DFT results

With PBEsol on HSE06 geometries, we obtain for antisite C on the Si sublattice adjacent to a substitutional Ga impurity at the Si site in 4H-silicon carbide (P6_3mc, no. 186) (4H polytype, charge 0, spin 1/2, on the hexagonal site of Si and the quasi-cubic site of Si, about Cs symmetry, nucleus: C with 4 Si at 1.88 to 1.89 Å, 2.97 Å from the atom with the most spin, mean of 2 alike) an isotropic ¹³C hyperfine coupling a of 4.92 MHz, an axial ¹³C hyperfine coupling b (A∥ = a + 2b) of 5.57 MHz and a net spin on the atom (in its Voronoi cell) of 0.051 electrons.